Pb₃HgTe₄ (Pm) was studied in r²SCAN+rVV10, where its volume equals 39.4 Å³ per atom.

Rb₂K₂Ag₂AsP (Pm) was studied in r²SCAN (remark: doubtful: two programs disagree under PBEsol), where its hole mass (harmonic mean over directions) equals 2.747 m_e.

Within B1WC, Hg₃Zn₃Se₄Te₂ (Cm) (at 2 GPa) is found to have a calculated smallest direct gap of 0.767 eV.

La₂Au₂Zn₄InGa (C222) was studied in AM05, where its volume equals 19.9 Å³ per atom.

Within HSE, Mg₂Cd₂Hg₂TeS₅ (C2) (+1.5% uniaxial strain along [010]) is found to have a lattice constant a of 5.932 Å, a lattice constant b of 17.92 Å, a lattice constant c of 5.931 Å, a density of 5.070 g/cm³, a mean distance to the nearest neighbour of 2.534 Å and a shortest distance from Cd to its first shell of neighbours of 2.534 Å.

Within AM05+U, Fr₂Mn₂BrCl₅ (Amm2) (remark: not the ground state) is found to have a net moment of 1.00 μB per atom.

Within GGA-PBEsol, ZnZr₃Ti₂ (P4/mmm) (on the lattice of MgZr3Ti2) is found to have a density of states within about 0.2 eV of the Fermi level of 1.347 states/eV per atom, a Drude plasma energy (mean over directions) of 3.678 eV, a Drude plasma energy (in the basal plane) of 3.987 eV, a Drude plasma energy (along c) of 2.966 eV, a resistivity times mean free path, ρλ (mean over directions) of 11.35 10⁻¹⁶ Ω m² and a resistivity times mean free path, ρλ (in the basal plane) of 8.996 10⁻¹⁶ Ω m².

ordered Mg₀.₇₅Zn₀.₂₅O (Pmmm) was studied in r²SCANh, where its calculated smallest direct gap equals 5.257 eV.